Calculations on AgCd2GaSe2S2 (Pm) with r2SCAN+rVV10 yield a plasma energy of 0.40 eV, a Fermi-surface rms average of vF of 1.95 ×10⁵ m/s, a ρ0 × λ of 718 ×10⁻¹⁶ Ω m², a minimum plasma frequency of 0.32 eV, a maximum plasma frequency of 0.51 eV and a ρλ product along the best axis of 415 ×10⁻¹⁶ Ω m².
Calculations on hexagonal Th2N2Se (P63/mmc, hexagonal) with DFT-r2SCAN yield a me* of 0.62 m_e.